DFT results

## C_O near the a-HfO$_2$/a-InGa$_3$Zn$_2$O$_8$ interface, 0.1 Å into the a-HfO$_2$ from interface 1
DFT-HSE06 results
remark: one site in one model; one charge is only metastable; includes a wider rearrangement of the stack; this method missed its lab check
E$_t$ − E$_v$ (+6/+4), a-InGa$_3$Zn$_2$O$_8$: 3.45 eV
E$_t$ − E$_v$ (+1/0), a-InGa$_3$Zn$_2$O$_8$: 3.69 eV
E$_t$ − E$_v$ (0/-1), a-InGa$_3$Zn$_2$O$_8$: 4.06 eV

## interstitial Ga near the interface of amorphous Al2O3 on amorphous InGa3Zn2O8, 1.8 Å into the amorphous InGa3Zn2O8 from interface 1, bonded to 4 O at charge +3, bonded to 3 O + 1 Zn at charge +1
DFT-HSE06 results
remark: one site in one model; a metastable level; the glass itself may hold the carrier; includes a wider rearrangement of the stack; not converged with the cell's size; this method missed its lab check
E$_t$ − E$_v$ (+2/+1), a-InGa$_3$Zn$_2$O$_8$: 2.24 eV
E$_c$ − E(+2/+1), amorphous InGa$_3$Zn$_2$O$_8$: 0.62 eV
E$_t$ − E$_v$ (+2/+1), a-Al$_2$O$_3$: 1.99 eV
E$_c$ − E(+2/+1), amorphous Al$_2$O$_3$: 3.45 eV